gaseous TiCl2(NH3), name: amminedichlorotitanium | ωB97M-V//ωB97X-D3(BJ) | multiplicity of the electronic ground state 3
gaseous Mo(C2H4)(CO)⁺, cation of: carbonyl(ethylene)molybdenum | ωB97M-V//ωB97X-D3(BJ) (remark: a ground state's spin is unsure) | multiplicity of the electronic ground state 6
gaseous GeO(OH)⁺, cation of: hydroxooxogermanium | ωB97M-V//ωB97X-D3(BJ) | multiplicity of the electronic ground state 1
gaseous Mo(PF3)2⁺, cation of: bis(trifluorophosphine)molybdenum | ωB97M-V//ωB97X-D3(BJ) (remark: a ground state's spin is unsure) | multiplicity of the electronic ground state 6
gaseous Rh(NH2)3⁺, cation of: triamidorhodium | ωB97M-V//ωB97X-D3(BJ) | multiplicity of the electronic ground state 2
gaseous CrCl4 | ωB97M-V//PBE0-D3(BJ) | ground-state spin multiplicity (2S+1) 3
gaseous MoF3(NH2)⁻, anion of: amidotrifluoromolybdenum | ωB97M-V//ωB97X-D3(BJ) | multiplicity of the electronic ground state 4